First-principles data

formula; space group; experiment; functional; remark; magnetic moment per atom [μ_B/atom]
Ge2OsI6; No. 12; -; r²SCAN+rVV10; -; 0.0
K2ThI6; P-31m; -; vdW-DF-cx; -; 0.0
NiAuF6; No. 2; -; r²SCAN+U; -; 0.1
LuCuSn; F-43m; -; DFT (PBE); -; 0.0
Co2CrCl6; No. 12; -; r²SCAN+U+rVV10; the magnetic order is undecided; 0.0
URuGe; No. 62; -; r2SCAN meta-GGA; the magnetic order is undecided; 0.7
Mn2CrO4; No. 227; Mn2CrO4 (spinel): saturation moment per atom = 0.154 μB; r2SCAN meta-GGA; -; 0.0
CsTl4Br5; No. 123; -; r²SCAN+rVV10; -; 0.0